Computed values

With TASK, we obtain for a Ga dangling bond (backed by three N) with added O near the interface of Al2O3 on Al0.25Ga0.75N(0001) (0.8 Å into the Al0.25Ga0.75N from interface 1, the Ga face, (0001), of Al0.25Ga0.75N against Al2O3) (remark: one site in one model; shallow levels aren't counted; a lower structure may be missing; the passivant also bonds to other atoms) a stable defect charge at E<sub>F</sub> − E<sub>V</sub> = 0, with E<sub>V</sub> that of Al<sub>0.25</sub>Ga<sub>0.75</sub>N of 1 e and a charge state with the lowest formation energy for E<sub>F</sub> at the CBM of Al<sub>0.25</sub>Ga<sub>0.75</sub>N of -1 e. With r2SCAN, we obtain for an O vacancy plus N close to the interface between SiO<sub>2</sub> and a polar face of Al<sub>0.25</sub>Ga<sub>0.75</sub>N (1.0 Å into amorphous SiO<sub>2</sub> from interface 1 (metal-polar Al<sub>0.25</sub>Ga<sub>0.75</sub>N(0001)/SiO<sub>2</sub>)) (remark: one site in one model; shallow levels aren't counted) a stable defect charge at E<sub>F</sub> − E<sub>V</sub> = 0, with E<sub>V</sub> that of Al<sub>0.25</sub>Ga<sub>0.75</sub>N of 2 e and a charge state with the lowest formation energy for E<sub>F</sub> at the CBM of Al<sub>0.25</sub>Ga<sub>0.75</sub>N of -1 e.